DFT results

amorphous InGaZnO4 of low density (5.53 g/cm³), In atom (with a share of the trapped electrons; neighbours O at 2.22, 2.31, 2.36 and 2.43 Å; nearest metal Zn at 2.96 Å; 2.47 Å from the defect) at interstitial H (charge -1; as a hydroxyl; nearest metals Zn at 2.4 Å, In at 2.5 Å, In at 2.5 Å, In at 2.6 Å and Ga at 2.9 Å); DFT-r2SCAN (remark: not checked against measurements; a learned potential made the glass; it may ionize in a larger cell; metals trap two of the electrons, and in HSE06 such forms are almost never as stable as charge +1; without the cell's charged background, about 0.2 eV higher per unit of positive charge; with the core hole its sign may differ); In 1s binding energy shift without final-state effects, relative to the In average in the defect-free film: 0.34 eV; initial-state chemical shift of the In 1s XPS binding energy from the same atom's defect-free value: 0.04 eV
amorphous mixed oxide of indium, gallium and zinc in the atomic proportions 1:1:2, In atom (neighbours O at 2.08, 2.12, 2.17 and 2.42 Å; H at 1.73 Å; nearest metal Zn at 3.05 Å; 1.73 Å from the defect) at an O vacancy holding two H (charge 0; as two H on metals; the missing O was bonded to 3 In and 1 Zn; nearest metals In at 2.1 Å, Zn at 2.3 Å, In at 2.5 Å, In at 2.6 Å and Zn at 3.4 Å); DFT-r2SCAN (remark: not checked against measurements; a learned potential made the glass; includes a lasting rearrangement of the glass; with the core hole its sign may differ); In 1s binding energy shift without final-state effects, relative to the In average in the defect-free film: 0.47 eV; initial-state chemical shift of the In 1s XPS binding energy from the same atom's defect-free value: 0.07 eV
amorphous In-Zn oxide (In:Zn = 1:2), In atom (neighbours O at 2.04, 2.08, 2.19, 2.19 and 2.24 Å; nearest metal Zn at 3.03 Å; 2.77 Å from the defect) at interstitial H (charge +1; as a hydroxyl; nearest metals Zn at 2.5 Å, In at 2.5 Å, In at 2.7 Å, In at 2.7 Å and In at 2.8 Å); DFT-r2SCAN (remark: not checked against measurements; a learned potential made the glass; without the cell's charged background, about 0.2 eV higher per unit of positive charge; with the core hole its sign may differ); In 1s binding energy shift without final-state effects, relative to the In average in the defect-free film: 0.00 eV; initial-state chemical shift of the In 1s XPS binding energy from the same atom's defect-free value: 0.35 eV
amorphous oxide of In and Zn in the atomic ratio 5:1, In atom (bonded to 6 O; 3.87 Å from the defect) at an O vacancy (charge 0; the missing O was bonded to 3 In and 1 Zn; nearest metals In at 1.8 Å, Zn at 2.4 Å, In at 2.6 Å, In at 2.7 Å and In at 3.0 Å); DFT-r2SCAN (remark: not checked against measurements; a learned potential made the glass; it may ionize in a larger cell; with the core hole its sign may differ); In 1s binding energy shift without final-state effects, relative to the In average in the defect-free film: 0.02 eV; initial-state chemical shift of the In 1s XPS binding energy from the same atom's defect-free value: 0.15 eV